B3LYP-D4/C-PCM gives the second TS of hydrolytic Ga–As bond scission by H2O in aqueous Ga(OH)2(H2O)-AsH2 (a molecular model of GaAs) (3 further explicit waters, in pure water, hydrolysis; at this point: Ga-As breaks) a gallium–arsenic separation along the bond to the leaving group of 2.947 Å and a magnitude of the imaginary vibrational frequency of 31 cm^-1.